First-principles data

With r2SCAN, we obtain for a Pt-on-Ti substitution in rutile (TiO<sub>2</sub>) (charge 0) (remark: such values missed their lab check) a mean initial-state O 1s binding energy shift of 6 atoms at 2.0 Å from the defect centre, relative to the pristine crystal of 0.41 eV, a mean initial-state O 1s binding energy shift of 4 atoms at 3.5 Å from the defect centre, relative to the pristine crystal of -0.02 eV and a mean initial-state O 1s binding energy shift of 3 atoms at 3.6 Å from the defect centre, relative to the pristine crystal of -0.03 eV. Calculations on In on Ga's site next to Ti on Ga's site in β-Ga2O3 (C2/m) (charge +1, on the Ga site with 6 O at 1.94 to 2.07 Å) with r2SCAN (remark: such values missed their lab check) yield an initial-state ΔBE(O 1s) vs. defect-free crystal (single atom at r = 1.3 Å from defect center) of 0.95 eV, an initial-state ΔBE(O 1s) vs. defect-free crystal (single atom at r = 1.5 Å from defect center) of 0.44 eV, an initial-state ΔBE(O 1s) vs. defect-free crystal (single atom at r = 2.4 Å from defect center) of 0.83 eV, an initial-state ΔBE(O 1s) vs. defect-free crystal (single atom at r = 2.5 Å from defect center) of 0.44 eV, an initial-state O 1s ΔBE referenced to the defect-free host (1 atom, distance to defect center 2.6 Å, algebraic minimum over 2 nonequivalent sites at that distance) of 0.26 eV and an initial-state O 1s core-level shift (CLS, binding-energy scale) from pristine bulk for one atom in the shell 2.6 Å from the defect center, higher in value of the shell's 2 site classes of 0.33 eV.